| formula | case | method | shortest aluminum bond at the most stable domain-wall position [Å] | Bader atomic charge of Al in the minimum-energy configuration at the domain wall [e] | minimum Al bond length in the lower-energy domain [Å] | Bader charge of Al in its preferred domain [e] |
|---|---|---|---|---|---|---|
| Al dopant on the Hf site at the 180° (010) domain wall in orthorhombic Pca2_1 HfO2 | with the tetragonal pattern kept and the polar layers in register, charge -1, defect at (0, 0, 0) of the non-polar parent's cell, one defect per 53 Å² of wall | r²SCAN+rVV10 | 1.89 | 2.60 | 1.84 | 2.59 |